First-principles data

| Formula | Symmetry | System | Theory | Remark | Result |
|---|---|---|---|---|---|
| a-InGaZnO₄ (cooling rate 3 K/ps) | - | O atom (neighbours Zn at 2.03 Å (which has 5 O), In at 2.11 Å (5 O), In at 2.19 Å (6 O), Zn at 2.21 Å (5 O)), defect-free, melt-quenched sample 5 | LAK ΔSCF on r²SCAN geometries | not checked against measurements; a learned potential made the glass | ΔEB(O 1s) with respect to the pristine-film O average -0.85 eV |
| α-quartz SiO2 | P3221 | Ge on Si's site next to interstitial K, charge +1, atom: O with 1 Si at 1.63 Å, 1 Ge at 1.75 Å and 1 K at 2.86 Å, 1.8 Å from the defect | r²SCAN ΔSCF | such values missed their lab check | O 1s core-level binding energy shift from the defect-free crystal 0.76 eV; initial-state contribution to the O 1s core-level shift relative to the perfect crystal 1.20 eV; final-state term of the O 1s CLS (referenced to the defect-free bulk) -0.44 eV |